Task: estimate the SevenNet-l3i5 (machine-learned potential) result for BeHF (space group I212121).
Answer: highest zone-centre vibration of the computed cell 2134 cm⁻¹ and energy of mixing from BeH2 and BeF2 in the I-42d structure 8.517 meV/atom

Task: estimate the DFT-r2SCAN result for rock-salt scandium phosphide (space group Fm-3m).
Answer: highest zone-centre vibration of the computed cell 321.6 cm⁻¹

Q: What does r²SCAN+D3(BJ) give for tetragonal NaLi$_2$AgHfS$_4$ (space group P-42m)?
A: The highest zone-centre vibration of the computed cell is 456.6 cm⁻¹ and the energy of mixing from NaAg3HfS4 and NaLi3HfS4 in the P-43m structure is -6.693 meV/atom.

Q: What does PET-OMat-S (machine-learned potential) give for tetragonal YFe$_2$SiGe (space group I4mm)?
A: The highest zone-centre vibration of the computed cell is 413.4 cm⁻¹ and the energy of mixing from YFe2Ge2 and YFe2Si2 in the I4/mmm structure is 0.920 meV/atom.

Task: estimate the PET-MAD-S 1.6 (machine-learned potential) result for orthorhombic Nb-Rh-Hg compound NbRh$_2$Hg (space group Fmmm).
Answer: highest zone-centre vibration of the computed cell 199.4 cm⁻¹

Task: estimate the MACE-MPA-0 (machine-learned potential) result for orthorhombic MgInIBrCl (space group Pmmm).
Answer: highest zone-centre vibration of the computed cell 311.2 cm⁻¹

Q: What does DFT-PBEsol give for tetragonal AgAuCuPSe$_4$ (space group I-4)?
A: The highest zone-centre vibration of the computed cell is 340.5 cm⁻¹.

Task: estimate the r²SCAN+D3(BJ) result for cubic MgY$_2$O$_4$ (magnesium yttrium oxide) (space group Fd-3m).
Answer: highest zone-centre vibration of the computed cell 561.5 cm⁻¹

Task: estimate the DFT-HSE06 result for monoclinic YAgSe$_2$ (yttrium silver selenide) (space group C2/m).
Answer: highest zone-centre vibration of the computed cell 203.4 cm⁻¹

Q: What does DFT-PBEsol give for ScNi2Zn (space group Immm)?
A: The highest zone-centre vibration of the computed cell is 269.2 cm⁻¹.

Q: What does DFT-r2SCAN give for tetragonal Rb$_2$CrF$_5$ (rubidium chromium fluoride) (space group P4/mmm) ((001) in-plane biaxial strain of +3%)?
A: The highest zone-centre vibration of the computed cell is 626.6 cm⁻¹, the largest spin moment on one atom is 2.530 μB, the energy relative to the unstrained cell is 4.606 meV/atom and the mean in-plane stress, positive in tension is 1.250 GPa.

Task: estimate the PET-OMat-S+D3(BJ) (machine-learned potential) result for monoclinic InSbTeSSe (space group Pm).
Answer: highest zone-centre vibration of the computed cell 272.6 cm⁻¹

Q: What does r²SCAN+D3(BJ) give for rhombohedral Lu$_6$WO$_{12}$ (lutetium tungsten oxide) (space group R-3)?
A: The highest zone-centre vibration of the computed cell is 812.2 cm⁻¹.

Q: What does PET-OMat-S (machine-learned potential) give for Ta2RhAu (space group P4/mmm)?
A: The highest zone-centre vibration of the computed cell is 193.0 cm⁻¹ and the energy of mixing from TaRh and TaAu in the P4/mmm structure is -17.66 meV/atom.

Task: estimate the r²SCAN+D3(BJ) result for rhombohedral ZrSn$_3$Se$_8$ (zirconium tin selenide) (space group R-3m).
Answer: highest zone-centre vibration of the computed cell 252.8 cm⁻¹ and energy of mixing from SnSe2 and ZrSe2 in the R-3m structure 49.66 meV/atom

Q: What does PET-MAD-S 1.6 (machine-learned potential) give for monoclinic La$_5$ScO$_9$ (lanthanum scandium oxide) (space group Cm)?
A: The highest zone-centre vibration of the computed cell is 581.4 cm⁻¹.

Task: estimate the DFT-r2SCAN result for Zn2SSe (space group Cm).
Answer: highest zone-centre vibration of the computed cell 308.3 cm⁻¹

Q: What does MACE-MPA-0 (machine-learned potential) give for RhPtO2 (space group R-3m)?
A: The highest zone-centre vibration of the computed cell is 541.9 cm⁻¹.

Task: estimate the DFT (LDA) result for Mg2SO (space group Cmmm).
Answer: highest zone-centre vibration of the computed cell 557.0 cm⁻¹ and energy of mixing from MgS and MgO in the P42/mnm structure 66.00 meV/atom

Q: What does MACE-MPA-0 (machine-learned potential) give for SrCaGaSbO6 (space group I-4)?
A: The highest zone-centre vibration of the computed cell is 730.2 cm⁻¹.

Q: What does DFT-r2SCAN give for TaNb3N4O4 (space group P1)?
A: The highest zone-centre vibration of the computed cell is 819.3 cm⁻¹ and the energy of mixing from TaNO and NbNO in the P21/c structure is 0.013 meV/atom.

Q: What does PET-MAD-S 1.6 (machine-learned potential) give for Ru2N (space group Pnnm)?
A: The highest zone-centre vibration of the computed cell is 634.9 cm⁻¹.

Q: What does r²SCAN+D3(BJ) give for K2AgRhF6 (space group Fm-3m)?
A: The highest zone-centre vibration of the computed cell is 533.4 cm⁻¹.

Q: What does DFT-r2SCAN give for triclinic In$_3$BiTa$_4$O$_{16}$ (indium bismuth tantalum oxide) (space group P1)?
A: The highest zone-centre vibration of the computed cell is 865.1 cm⁻¹.

Task: estimate the HSE06+D3(BJ) result for triclinic Cd$_5$HgS$_6$ (cadmium mercury sulfide) (space group P1).
Answer: highest zone-centre vibration of the computed cell 326.5 cm⁻¹

Task: estimate the DFT-PBEsol result for delafossite AgInO2 (space group R-3m).
Answer: highest zone-centre vibration of the computed cell 600.6 cm⁻¹

Q: What does DFT-PBEsol give for Lu3Bi2SbO6 (space group C2/m)?
A: The highest zone-centre vibration of the computed cell is 558.0 cm⁻¹ and the energy of mixing from LuBiO2 and LuSbO2 in the R-3m structure is 0.949 meV/atom.

Q: What does DFT-PBEsol give for orthorhombic CsRbLi$_2$Br$_2$Cl$_2$ (space group Amm2)?
A: The highest zone-centre vibration of the computed cell is 351.6 cm⁻¹.

Task: estimate the DFT-r2SCAN result for scheelite scandium vanadate.
Answer: highest zone-centre vibration of the computed cell 838.6 cm⁻¹

Task: estimate the DFT-r2SCAN result for tetragonal Na$_5$F$_4$Br (space group I4/m).
Answer: highest zone-centre vibration of the computed cell 366.4 cm⁻¹

As measured, Cr (Im-3m) has a Poisson's ratio of 0.21 (293 K), a longitudinal speed of sound of 6.6 km/s (ultrasonic), a transverse speed of sound of 4.03 km/s (isotropic) and a Debye temperature of 630 K (low-temperature value).
Task: estimate the DFT-PBEsol result for Cr (space group Im-3m).
Answer: highest zone-centre vibration of the computed cell 303.6 cm⁻¹, Poisson's ratio (Hill average) 0.295, longitudinal speed of sound in a polycrystal 7.746 km/s, transverse speed of sound in a polycrystal 4.180 km/s and elastic Debye temperature 622.5 K

Q: What does MACE-MPA-0 (machine-learned potential) give for monoclinic Cu$_2$AlGaS$_2$Se$_2$ (space group C2)?
A: The highest zone-centre vibration of the computed cell is 383.2 cm⁻¹ and the energy of mixing from CuAlSSe and CuGaSSe in the I212121 structure is -1.180 meV/atom.